* Z phase (CrTaN), +1% biaxial strain in (100), no Poisson relaxation: MACE-MPA-0 (machine-learned potential) (remark: without LO-TO splitting) top optical phonon 402 cm-1
* SbNS2F6 in C2/m, #12: r2SCAN+D3(BJ) (remark: without LO-TO splitting) top optical phonon 1555 cm-1
* Cd6SeS3Te2 in C2, #5, +2.4% [100]/[010] shear strain: HSE06 (remark: without LO-TO splitting) top optical phonon 265 cm-1
* Pb3Pt4Ti4Si in Amm2, #38: r2SCAN (remark: without LO-TO splitting) top optical phonon 325 cm-1